First-principles data

Task: estimate the rev-vdW-DF2 result for the reaction HCOOH* + F* → HCOO* + HF* on Mo(110) precovered with 10.7 F per nm² (1.12 nm² cell) (remark: this method missed its lab check on clean surfaces' barriers; an adsorbed state may be short-lived; the layer rearranges into a higher form than its reference, and a lower one may exist; the layer has a lower arrangement that the search missed).
Answer: reverse barrier referenced to the products adsorbed separately 0.38 eV